Computed values

Zr3NiCu2Al3 (P-62m), (10-10) surface, 22.5 Å film / r2SCAN meta-GGA / workfunction: 3.33 eV
(11-20) trigonal YScAu2Ga2 surface (P-3m1, trigonal), slab thickness = 6.6 Å / DFT (PBEsol) / workfunction: 4.34 eV
(001) tetragonal CrCo4 surface (I4/m, tetragonal), slab thickness = 5.2 Å / DFT (PBEsol) (remark: doubtful) / workfunction: 4.84 eV
AgIn (P6/mmm), (10-10) surface, 13.1 Å film / r²SCAN+SOC / workfunction: 4.11 eV
BaIr (R-3m), (11-20) surface, 6.5 Å film / DFT (PBEsol) / workfunction: 2.41 eV
(110) tetragonal Mg5AgIn4 surface (P4/mmm, tetragonal), slab thickness = 6.9 Å / r2SCAN meta-GGA / workfunction: 3.99 eV
(11-20) trigonal Cr2SbTe6 surface (P-31m, trigonal), slab thickness = 10.5 Å / DFT (PBEsol) (remark: not the ground state) / workfunction: 4.98 eV
CrMn2C (Cmcm), (110) surface, 7.6 Å film / DFT (PBEsol) (remark: doubtful) / workfunction: 4.26 eV
MgTi2Ir2, (101) film, around 11 Å in thickness, indices relative to the ordered structure's axes / HSE06 hybrid DFT / workfunction: 3.75 eV
monoclinic Nb2IrS6 (C2/m, monoclinic), sheet, layer count 1 / rMS-RPBEl (remark: doubtful) / workfunction: 4.84 eV
(110) cubic VMo3 surface (Fm-3m, cubic), slab thickness = 6.5 Å / r2SCAN meta-GGA / workfunction: 4.76 eV
Ta5S8, Mo(Ta) defect (site 1 of 3) in a sheet, substitution level 1/10 / r2SCAN meta-GGA / workfunction: 5.92 eV
(010) monoclinic Zr2Ti2C3 surface (C2/m, monoclinic), slab thickness = 8.1 Å / DFT (PBEsol) / workfunction: 3.20 eV
(11-20) rhombohedral Sr2PdAl surface (R3m, rhombohedral), slab thickness = 8.7 Å / r2SCAN meta-GGA / workfunction: 2.93 eV
(110) orthorhombic Ag2In3Bi surface (Fmm2, orthorhombic), slab thickness = 9.9 Å / r²SCAN+SOC / workfunction: 4.02 eV
(100) tetragonal VPt7 surface (I4/mmm, tetragonal), slab thickness = 5.8 Å / HSE06 hybrid DFT / workfunction: 5.38 eV